Computed values

SnSi₂Ge₃ (space group P6₃mc, hexagonal), neutral germanium vacancy defect (next to 4 Si), calculated in a cell of 36 atoms by TPSS (remark: doubtful) -> total spin magnetic moment of the cell 0.250 Bohr magnetons, largest local spin magnetic moment μ_spin 0.059 Bohr magnetons
Al2B5N7 (space group C2), Pb substituting for Al, 1 in 6 by r²SCAN+rVV10 -> total spin magnetic moment of the cell 1 Bohr magnetons, largest local spin magnetic moment μ_spin 0.171 Bohr magnetons
ordered Mg₀.₄Cd₀.₆Se (space group Cm, monoclinic), arsenic replacing selenium (site 1 of 5), 1-in-15 replacement by DFT-PBEsol (remark: doubtful) -> total spin magnetic moment of the cell 0.090 Bohr magnetons, largest local spin magnetic moment μ_spin 0.022 Bohr magnetons
Hf2ZrS4Se2, Nb substituting for Zr in a sheet, 1 in 4 by DFT (r2SCAN) -> total spin magnetic moment of the cell 1 Bohr magnetons, largest local spin magnetic moment μ_spin 0.590 Bohr magnetons
In5Al2As7 (space group I-4m2), neutral As vacancy (site 3 of 4), 28-atom cell by r²SCAN+D3(BJ) (remark: doubtful) -> total spin magnetic moment of the cell 0.481 Bohr magnetons, largest local spin magnetic moment μ_spin 0.054 Bohr magnetons
Cu2ZnSnSe4 (space group I-42m), Fe substituting for Cu, 1 in 10 by DFT (r2SCAN) (remark: doubtful: the moment doesn't fit the electron count, so bands are partly filled on this k-mesh) -> total spin magnetic moment of the cell 3.189 Bohr magnetons, largest local spin magnetic moment μ_spin 3.084 Bohr magnetons
bunsenite (NiO), gold replacing nickel, 12.5% Au substitution by LDA+U (remark: not the ground state) -> total spin magnetic moment of the cell 13 Bohr magnetons, largest local spin magnetic moment μ_spin 1.784 Bohr magnetons
LaMnF₅ (space group C2/c, monoclinic), chromium replacing manganese, 1-in-4 replacement by PBEsol+U (remark: not the ground state) -> total spin magnetic moment of the cell 19 Bohr magnetons, largest local spin magnetic moment μ_spin 4.702 Bohr magnetons
SrNi4O8 (space group R-3m), Pd substituting for Ni (site 1 of 2), 1 in 8 by DFT (r2SCAN) -> total spin magnetic moment of the cell 3.999 Bohr magnetons, largest local spin magnetic moment μ_spin 0.873 Bohr magnetons
Li2O (space group Fm-3m), Fe substituting for Li, 1 in 32 by TASK -> total spin magnetic moment of the cell 3 Bohr magnetons, largest local spin magnetic moment μ_spin 2.675 Bohr magnetons
cubic La₂O₃, molybdenum replacing lanthanum (site 1 of 2), 1-in-16 replacement by DFT (r2SCAN) -> total spin magnetic moment of the cell 3 Bohr magnetons
Co₂AgAl (space group P6̄m2, hexagonal), lead replacing silver, 1-in-9 replacement by DFT (r2SCAN) (remark: doubtful) -> total spin magnetic moment of the cell 25.02 Bohr magnetons